First-principles data

[HSE06] SrAu3Zn2 in P6/mmm (remark: doubtful: it includes the strain energy of another functional's geometry): formation enthalpy = -0.45 eV/atom
[HSE06] orthorhombic N6Sr in Fddd, no. 70, at 5 GPa (remark: without LO-TO splitting): top zone-centre optical mode = 2260 1/cm
[r²SCAN] orthorhombic Mo3Nb2Ti in Cmmm, no. 65: λep = 0.623, mean free path of electrons at 300 K = 6.285 nm
[PET-MAD-S 1.6 (machine-learned potential)] rhombohedral ordered Cd0.5Zn0.5Te in R3m, no. 160, +4.5% shear strain between [1-100] and [0001]: E_strain = 2.854 meV per atom, shear component of the stress tensor = 0.643 GPa